DFT results

## Ca2Ta2O7 (Fd-3m), Ni substituting for Ca, 1 in 8
DFT-HSE06 results
remark: doubtful
calculated maximum bandgap in the neighbourhood of the Fermi energy: 3.801 eV

## Sr2Ir3O8 (C2/m), S substituting for O (site 3 of 3), 1 in 16
DFT-r2SCAN results
remark: doubtful
DOS within ~0.4 eV of E_F: 0.347 states/eV per atom

## Sn2Si7C (R3m, #160)
PET-OMAD-S (machine-learned potential) results
C44: 32.79 GPa
Poisson's ratio (Hill): 0.287
estimated Vickers hardness (empirical correlation): 6.286 GPa
polycrystalline longitudinal sound velocity: 6.189 km s⁻¹
S-wave velocity of the polycrystalline material: 3.382 km s⁻¹
Debye temperature from elastic constants: 411.3 K

## PuCu2Si2 (I4/mmm, #139)
PBEsol+SOC results
remark: not the ground state
magnetic moment per atom: 0.9 μB per atom